DFT results

Crystal, Space group, Case, Method, Remark, Result
InAt₃, C2/m, "Hg_In defect, substituted fraction x = 1/8", r²SCAN+D3(BJ), doubtful, cell length b 12.92 Å
shcherbinaite (V₂O₅), -, "Y_V defect, substituted fraction x = 1/8", r2SCAN, doubtful, cell length b 11.42 Å; c-axis lattice parameter 4.952 Å